DFT results

Rb4Mg2PbSn (Amm2) was studied in r2SCAN meta-GGA, where its atomic volume equals 43.8 Å³ per atom. Within r2SCAN meta-GGA, YScO3 (P63cm) is found to have a rate of change of the band gap with pressure of 7.4 meV/GPa, a theoretical ∂Eg/∂(ln V) of -1.20 eV, a theoretical rate of change of the minimum vertical gap with the natural logarithm of volume of -1.20 eV and a bulk modulus of elasticity of 162 GPa. TlHgZrF7 (Cmcm) was studied in r2SCAN meta-GGA, where its dNN(Zr–F) equals 2.01 Å, its dNN(Hg–F) equals 2.28 Å and its dNN(Tl–F) equals 2.98 Å. VSe3 (P21/m) was studied in r²SCAN+rVV10, where its magnetization M equals 0.00 μB per atom. Within r2SCAN meta-GGA, Y6RhPd2 (P21/c) is found to have a partial DOS of Y 4d states at EF per eV and Y atom of 0.89, a partial DOS of Rh 4d states at EF per eV and Rh atom of 0.17 and a partial DOS of Pd 4d states at EF per eV and Pd atom of 0.092. Ca2NiZn2P3 (P63/mmc) was studied in r2SCAN meta-GGA, where its atomic volume equals 18.4 Å³ per atom. Na3Tb2ScTe6 (C2/m) was studied in HSE06 hybrid DFT (remark: 4f levels left out), where its theoretical direct band gap equals 2.34 eV, its theoretical band gap with SOC equals 1.33 eV and its theoretical direct gap Eg,dir with spin-orbit coupling included equals 2.05 eV. Within r²SCAN + SOC, PbMgCr2O8 (P-3m1) is found to have a valence-band spin-splitting energy of 0.00 meV, a VB spin-splitting coefficient α of 0.00 eV Å, a magnitude of the conduction-band spin splitting of 0.00 meV and a conduction-band spin-splitting coefficient α of 0.00 eV Å. Zn2Ni3O8 (C2/m) was studied in r²SCAN+U, where its rate of change of the band gap with pressure equals 7.6 meV/GPa, its theoretical ∂Eg/∂(ln V) equals -1.28 eV, its theoretical rate of change of the minimum vertical gap with the natural logarithm of volume equals -1.10 eV and its bulk modulus of elasticity equals 170 GPa. HgCdTe2 (R3m) was studied in r²SCAN+rVV10, where its valence-band hole effective mass within the ab plane equals 0.47 m_0 and its hole effective mass along c equals 0.72 m_0. Within r2SCAN meta-GGA, RuRh3In4 (P4/mmm) is found to have a plasma energy of 4.09 eV, an rms Fermi velocity ⟨v_F²⟩^(1/2) of 6.59 ×10⁵ m/s, a ρλ of 21.6 ×10⁻¹⁶ Ω m², a minimum plasma frequency of 3.99 eV, a plasma frequency along the direction where it is highest of 4.14 eV and a figure of merit ρλ along the optimal transport axis of 20.8 ×10⁻¹⁶ Ω m². VNi4Pt (P21/m) was studied in r2SCAN meta-GGA, where its D(EF) with spin-orbit interaction equals 0.95 per eV per atom and its cohesive energy including spin-orbit coupling equals 4.87 eV atom⁻¹.